Compound  Symmetry  System  Functional  Result
ZnAg₃La₂  Cm  -  PET-OMat-S (machine-learned potential)  formation energy per atom -0.34 eV/atom
InCdCa₂  P4/mmm  -  DFT (PBEsol)  density of states within about 0.2 eV of the Fermi energy 0.549 states/eV per atom; avg. Fermi velocity vF 5.929 10⁵ m/s; direction-averaged Drude plasma frequency 5.356 eV; Drude ħω_p (ab-plane component) 5.650 eV; ωp ∥ c 4.712 eV; mean ρ0 × λ over crystal directions 13.83 10⁻¹⁶ Ω m²
ordered Sn₀.₈₇₅Si₀.₁₂₅  R3m  -  HSE06 hybrid DFT  cell volume per atom 33.1 Å³/atom
cubic ZrMnF₆  -  -  PBE0  computed VBM–CBM gap 6.53 eV
Pt₃Mo  P4/mmm  -  DFT-LDA  density of states within about 0.2 eV of the Fermi energy 0.754 states/eV per atom; avg. Fermi velocity vF 5.375 10⁵ m/s
Cu₃SrBaO₅  Amm2  (001) in-plane biaxial strain of -3%  MACE-MPA-0 (machine-learned potential)  min. optical phonon freq. at Γ (imag. as negative) 37.52 cm-1
HfY₂N₃  I4/mmm  -  DFT-LDA  formation energy per atom -2.39 eV/atom
ZnCdMg₂O₄  R3m  uniaxial strain ε = +3% along [0001]  DD-r²SCANH  computed lowest direct bandgap 3.681 eV
Nb₃Hf₂TiC₃  R3  -  r2SCAN meta-GGA  mass density 9.105 g/cm3; mean nearest-neighbor separation 2.191 Å; cell length a 5.462 Å; c-axis lattice parameter 15.24 Å; mean distance between the hafnium site and the 3 closest atoms 2.264 Å
Bi₂Au₂CaBa  P3̄m1  -  PET-MAD-S 1.6 (machine-learned potential)  min. optical phonon freq. at Γ (imag. as negative) 33.08 cm-1
Sn₂RbCsO₃  R3̄m  (101̄0) in-plane biaxial strain of -2.4%  DFT-LDA  cell volume per atom 22.5 Å³/atom
Ta2Nb4AsP5  Cm  -  DFT-LDA  computed VBM–CBM gap 0.00 eV
Zn₃Ni₂Nb  P4/mmm  -  HSE06 hybrid DFT  computed VBM–CBM gap 0.00 eV
PdLaSb  F4̄3m  -  r2SCAN meta-GGA  cell volume per atom 26.5 Å³/atom
WVO₅  Amm2  -  optB86b-vdW+SOC  magnetic moment 0.12 μB per atom
YC  Cmcm  using the YB cell parameters  r²SCAN+SOC  min. optical phonon freq. at Γ (imag. as negative) -620.8 cm-1